{"formula": "F/Si(111) at +1% strain", "xc": "VASP (PBE)", "remark": "counted from the hydrogen-terminated face", "added surface stress [N/m]": -0.391}
{"formula": "Ge(111) with coverages θ_Cl = 2/3 and θ_H = 1/3 at strain ε = +1%", "xc": "Our DFT code (LDA)", "remark": "counted from the hydrogen-terminated face", "added surface stress [N/m]": -0.260}